Simulation summary

According to scalar-relativistic r2SCAN, a neutral Sc atom interacting with a neutral Fe atom in vacuum (lowest electronic state found, classical scattering by the repulsive part of the potential, Sc striking Fe at rest, by laboratory energy) (remark: not checked against measurements) has a nuclear stopping cross section (at 181 eV) of 252 eV Å², a nuclear stopping cross section (at 542 eV) of 475 eV Å², a nuclear stopping cross section (at 1805 eV) of 878 eV Å² and a nuclear stopping cross section (at 5415 eV) of 1300 eV Å².

At the B3LYP-D4/C-PCM level, the third intermediate in the aqueous cleavage of the Ge-Ge bond of Ge(OH)2-Ge on an edge of a ten-atom cage cut from germanium and capped with H, as on a (100) face (a cluster model of germanium) by HF (3 further explicit waters, etchant at 1 mol/L, associative path; at this point: with the bond broken and a new group on the center) shows a Ge-Ge distance (bond to the leaving group) of 4.225 Å, a Ge-F distance (new bond) of 1.782 Å and an angle between the new bond and the bond to the leaving group of 149 degrees.

According to ωB97M-V without VV10//ωB97X-D3(BJ), gaseous SO2Cl (name: chlorodioxosulfur) has a dipole moment of 1.45 D.

According to HSE06 (relaxed in HSE06), an interstitial O2 molecule in amorphous In-Ga-Zn oxide (In:Ga:Zn = 2:1:3) (at a site beside a void where it rests at charge 0 as a triplet O2 molecule, with O bonded to no metal, and O bonded to Zn at 2.19 Å, Fermi level at the conduction band minimum, against O2 gas) (remark: a learned potential made the glass; not checked against measurements, and a related check on crystals missed; without dispersion; one site in one model) has a formation energy (charge 0) of 1.29 eV, a formation energy (charge -1) of 0.38 eV and a formation energy (charge -2) of -0.14 eV.

At the rev-vdW-DF2//r2SCAN+rVV10 level, the reaction Cl* + H* → HCl(g) (recombinative desorption) at neighbouring atoms of two dimers in one row (Ge-Cl and Ge-H) on otherwise clean Ge(001)-2x1, the first atom's dimer partner being one B atom (2.56 nm² cell) (remark: not checked against measurements) shows a reaction energy (to the separated products) of 1.42 eV, a reaction energy (to the adsorbed products, before desorption) of 1.22 eV and a desorption energy of the gaseous product of 0.20 eV.

At the PBEsol ΔSCF on r2SCAN+rVV10 geometries level, an O atom (bonded to Ru, and to Ru of the surface; one of 2 alike) of intact adsorbed RuO4 on Ru(0001), with a full layer of H in fcc hollows (coverage 0.99 per nm²) (remark: not checked against measurements; at best metastable, as a reacted form is lower) shows a core-level O 1s binding-energy shift (relative to O bonded to Ru in gaseous RuO4, after adding the adsorbate-free surface's work function) of -4.62 eV.

At the ωB97M-V//PBE0-D3(BJ) level, the gas-phase reaction Zr(NMe2)3 → Zr(NMe2)2 + NMe2 (remark: not checked against measurements; spin-contaminated; a ground state's spin is unsure) shows a bond dissociation enthalpy at 298 K of 373.7 kJ/mol, a Gibbs energy of reaction at 298 K and 1 bar of 322 kJ/mol, a Gibbs energy of reaction at 500 K and 1 bar of 285 kJ/mol and a Gibbs energy of reaction at 700 K and 1 bar of 249 kJ/mol.

At the r2SCAN with half a core hole level, the mean spectrum of 8 random O atoms in amorphous indium gallium zinc oxide with an atomic ratio of In:Ga:Zn = 1:1:2 (defect-free, quenched sample 2, 1 eV broadening, energy scale calibrated to ZnO's measured peak) (remark: not checked against measurements; a learned potential made the glass) shows a peak cross-section of the O K-edge absorption (the only peak) of 1.02 Mb.

According to HSE06, the V_O–V_O center in m-HfO2 (charge -3, spin 1/2, on the O site with 4 Hf at a mean 2.20 Å and the O site with 4 Hf at a mean 2.20 Å, about Ci symmetry, nucleus: Hf with 5 O at 2.09 to 2.38 Å, 3.17 Å from the atom with the most spin, mean of 2 alike) (remark: hardly checked against measurements for such a metal; the orbital term is left out, and may be large; the isotropic part lacks core polarization) has a principal ¹⁷⁷Hf hyperfine value (smallest in size) of 42.2 MHz, a principal ¹⁷⁷Hf hyperfine value (middle in size) of 52.8 MHz and a principal ¹⁷⁷Hf hyperfine value (largest in size) of 57.5 MHz.

At the r2SCAN on r2SCAN+rVV10 geometries level, one CH4 molecule in bond-switch-generated a-SiO2 of normal density (at one cell's lowest site, centred 3.2 Å from the nearest atom of the undisturbed glass, closest contact H to O 2.65 Å) (remark: not checked against measurements; the glass is a bond-switching model) shows a solution energy (from the free gas, negative if bound) of -0.10 eV.

At the rev-vdW-DF2//r2SCAN+rVV10 level, the reaction [C4H9O3P]H* + MoO2Cl2 → [C4H9O3P]MoOCl2(OH)* at a full inhibitor layer of butylphosphonic acid (bound by BuPO3H2 → PC4H10O3* + ½ H2; 5.6 per nm²) on bare TiN(100) (1.78 nm² cell) (remark: not checked against measurements) shows a reaction energy (from the separated reactants to the adsorbed products) of 2.45 eV.

According to scalar-relativistic r2SCAN, a neutral I atom interacting with a neutral Cs atom in vacuum (lowest electronic state found, relative to the separate atoms) (remark: not checked against measurements) has an interaction energy (2.4 Å apart) of 0.474 eV, an interaction energy (2.6 Å apart) of -1.742 eV and an interaction energy (2.8 Å apart) of -2.923 eV.

At the transition-state theory on CCSD(T)//PBE0-D3(BJ) level, the gas-phase reaction Pb(OEt)2 → Pb(OH)(OEt) + C2H4 (remark: not checked against measurements) shows a log10 of the high-pressure rate constant in s⁻¹ (200 °C) of -14.6, a log10 of the high-pressure rate constant in s⁻¹ (300 °C) of -9.6 and a log10 of the high-pressure rate constant in s⁻¹ (400 °C) of -6.1.

At the LAK level, O_i in the W(110)-electrode/amorphous SiO2/W(110)-electrode stack with 1.8 nm⁻² of excess O (8.6 Å from the electrode's outer plane at interface 2, in the amorphous SiO2, 8.8×10¹³ per cm²) (remark: one site in one model; unstable Bader basins) shows a number of Bader electrons that the electrode gains from the defect of -0.38 and a Bader charge of the O atom of -1.63 e.

At the r2SCAN+rVV10//rev-vdW-DF2 level, the reaction Mo(CH2CHCH2)Cp(CO)2* → Mo(cyclo[CCHCHCHCH])(CH2CHCH2)(CO)2* + H* on Mo(110) precovered with 1.7 CH2CHCH2 per nm² (1.75 nm² cell) (remark: the same calculation in rev-vdW-DF2 missed its lab check on clean surfaces' barriers; an adsorbed state may be short-lived) shows an activation barrier from the adsorbed reactant of 1.19 eV.

At the PBE0-D3(BJ) level, the gas-phase reaction ZrH(NMe2)3 → ZrH(NMe2)2 + NMe2 shows a Zr-N distance to the leaving ligand in the reactant of 2.029 Å, a total Wiberg-Mayer bond order to the leaving ligand of 1.02, a relaxed force constant of the bond that breaks of 294 N/m, a Bader charge on the leaving ligand in the reactant of -0.56 e and an electronic dissociation energy to unrelaxed fragments of 407 kJ/mol.

At the detailed balance with unit sticking on RPBE//rev-vdW-DF2 level, SiO on the (111) surface of rhodium (remark: the same calculation in rev-vdW-DF2 missed its lab check on binding energies) shows a log10 of the desorption rate constant in s⁻¹ (200 °C) of -9.9, a log10 of the desorption rate constant in s⁻¹ (300 °C) of -5.5 and a log10 of the desorption rate constant in s⁻¹ (400 °C) of -2.4.

At the LAK on r2SCAN geometries level, an H atom (neighbours Ga at 1.63 Å (which has 3 O), In at 2.15 Å (4 O); nearest O at 2.79 and 2.80 Å) at an O vacancy holding one H (charge +1; as H on metal; the missing O was bonded to 2 In and 1 Ga; nearest metals Ga at 1.8 Å, In at 2.3 Å, In at 2.7 Å, Zn at 3.2 Å and In at 3.5 Å) in a-InGaZnO4 (low density, 4.75 g/cc) (remark: such values missed their lab check, which had only other elements; a learned potential made the glass) shows a quadrupole coupling C_Q of ²H of 0.068 MHz and a field-gradient asymmetry η of 0.25.

At the transition-state theory on ωB97M-V//PBE0-D3(BJ) level, the gas-phase reaction SiMe2Cl2 + NH3 → SiMe2Cl(NH2) + HCl (remark: not checked against measurements; the barrier from the reactants' complex may be much higher) shows a log10 of the rate per molecule in s⁻¹ under 100 Pa of the co-reactant (200 °C) of -2.4, a log10 of the rate per molecule in s⁻¹ under 100 Pa of the co-reactant (300 °C) of -1.6 and a log10 of the rate per molecule in s⁻¹ under 100 Pa of the co-reactant (400 °C) of -1.1.

At the optB88-vdW//rev-vdW-DF2 level, Al(C2H5)3 adsorbed on Al/Ni-terminated NiAl(110) precovered with 6.4 Cl per nm² (0.94 nm² cell) (remark: the same calculation in rev-vdW-DF2 missed its lab check on clean surfaces; the layer rearranges into a higher form than its reference, and a lower one may exist; it may split as it lands; the search may have missed a lower arrangement of the layer; it binds differently on the clean surface) shows a change in adsorption energy from the clean surface (positive if weaker) of 0.29 eV.

According to rev-vdW-DF2, Mo in place of one Al atom 4.3 Å below the Al/Rh-terminated RhAl(110) surface has a height of Mo above the clean surface's top atoms of -4.25 Å, a displacement of Mo from the lattice site of 0.06 Å, a distance from Mo to the nearest Rh of 2.55 Å, a distance from Mo to the nearest Al of 2.99 Å, a Bader charge of Mo of 0.84 e and a largest displacement of a host atom of 0.10 Å.

At the RPBE level, W_Al in Al3Ti (space group #139) (the 4d Al site, D022 structure) (remark: not checked against measurements) shows a formation energy relative to that of W's most stable site (extreme Al-rich limit, where a native defect costs no energy) of 2.79 eV, a formation energy relative to that of W's most stable site (extreme Ti-rich limit, where a native defect costs no energy) of 0.39 eV and a formation energy relative to that of W's most stable site (chemical potentials midway between their two extremes) of 1.59 eV.

At the PBE0-D3(BJ) level, the gas-phase reaction MgEt2 + NH3 → MgEt(NH2) + C2H6 (remark: not checked against measurements) shows a reaction enthalpy at 298 K of -87.0 kJ/mol and a reaction entropy at 298 K and 1 bar of 14 J/(mol K).

According to transition-state theory on r2SCAN+rVV10, isopropoxodimethylaluminium adsorbed on a full inhibitor layer of butanethiol (bound by BuSH → C4H9S* + ½ H2; 6.1 per nm²) on Cu(111) (clean surface) (1.48 nm² cell, gas at 10 Pa) (remark: not checked against measurements; with estimated vibrations) has a log10 of the equilibrium fractional coverage by the intact molecule, ignoring reactions (250 °C) of -10.7.